bare TiN(100), Cl atom (bonded to Ti of the surface; one of 2 alike) of reacted WCl6 (split into Cl4W (on N and Ti) and 2 × Cl (on Ti)), coverage 0.86 per nm² by r2SCAN on r2SCAN+rVV10 geometries (remark: other products may be lower) → atoms-in-molecules (AIM) charge on Cl in the ground state -0.64 e, Cl Bader charge (core-hole state, incl. hole charge) 0.01 e, extra electrons in the adsorbate's Bader volumes with the core hole relative to the ground state (overestimate of charge transfer) 0.54, peak-to-peak variation of the initial-state chlorine 2p3/2 shift among like atoms 0.05 eV
an O vacancy near the interface of SiO2 on the polar faces of Al0.25Ga0.75N, 5.9 Å into the amorphous SiO2 from interface 1, the metal face, (0001), of Al0.25Ga0.75N against SiO2, total charge 0, reaction: among the atoms of Si-Si + H2, a step that breaks H-H and forms Si-H and Si-H by HSE06 (remark: one path at one site in one model; a more direct path may be much lower; may include a change elsewhere in the stack; the reactants have a lower arrangement; not checked against measurements) → forward barrier height 1.53 eV
bare Ir(111), band of the symmetric C-H stretch of CH3 bonded to Ir (one mode per cell) at the reacting site before the step Me* + H* → CH4 (earlier: CH4 dissociates at a bond to H), 1.0 nm² cell by r2SCAN+rVV10 (remark: such values missed their lab check in r2SCAN+rVV10) → harmonic frequency 3002 cm^-1, anharmonic frequency (Morse estimate) 2869 cm^-1, ω_harm (D in place of H) 2146 cm^-1
interstitial H near the interface of SiO2 on GaN(1-100), 0.1 Å into the amorphous SiO2 from interface 1, bonded to 1 N at charge +1, bonded to 1 N at charge -1, Fermi level at the VBM of GaN, against H2 molecules by HSE06 (remark: one site in one model; its depth differs with its charge; not checked against measurements) → defect formation energy in charge state +1 -1.94 eV
rutile O2Sn (space group P4_2/mnm), Ir atom occupying a Sn lattice site, ground-state configuration in each charge state by HSE06 (remark: the supercell may bias an open shell's anisotropy; not checked against measurements) → slope of the defect formation energy versus biaxial strain in the (001) plane (tensile positive) for charge state 0 87 meV/%, formation energy change per unit tensile strain under [100] uniaxial stress, defect charge 0 18 meV/%
AlNTi2 (space group P6_3/mmc), Be atom occupying a Ti lattice site by RPBE on r2SCAN geometries (remark: not checked against measurements) → Be impurity formation energy, referenced to bulk Be and bulk Ti 2.53 eV
2H-AlN, pair made of a Be atom occupying an Al lattice site and a N vacancy, net spin moment: 0 μB for charge 0, 1 μB for charge -1 by HISS (remark: such barriers missed their lab check, and real ones can be far lower) → Marcus electron-capture barrier, q = 0 0.00 eV
hexagonal La2O3, Au atom occupying a La lattice site by HSE06 (remark: spin-orbit coupling matters here, and is left out; less sure for a partly filled d or f shell; r2SCAN misplaces the host's 4f levels; a charge may not be stable; the carriers may be the host's own; the host's gap may be too narrow) → E(+4/+3) - E_VBM 0.14 eV, E_CBM - E(+4/+3) 5.09 eV